At the HISS level, Sn_Te in kotulskite (PdTe) (space group P63/mmc) (substituted fraction x = 1/16) shows a mean density of states in a window of roughly ±0.4 eV centred on EF of 0.391 states/eV per atom.